Computed values

Crystal & Space group & Method & ⟨d⟩ from the Zn site to its 6 NNs [Å] \\
\hline
ZnMnTe$_{2}$ & C2/m & PBE & 2.910 \\